| Formula | System | Theory | Remark | Hf 4f7/2 BE (vs. E_vac of the adsorbate-free surface, one-point calibration to experiment) [eV] |
|---|---|---|---|---|
| hydroxylated m-HfO2(001) at a bridging OH coverage of 7.6 nm⁻² | surface Hf atom (bonded to 6 O, and to Cl of the adsorbate; 1.1 Å below the adsorbate-free surface's top heavy atom) beside reacted HCl (split into Cl (on Hf) and H (on O)), θ = 0.95 nm⁻² | r²SCAN ΔSCF on r²SCAN+rVV10 geometries | its lab check passed, but had no case like this; its calibration, in a metal, may not carry over; other products may be lower; less sure for a transition metal in a compound | 21.83 |